At the DFT-r2SCAN level, MgCo7O8 (Cm) shows a total magnetic moment per atom of 0.19 μB per atom.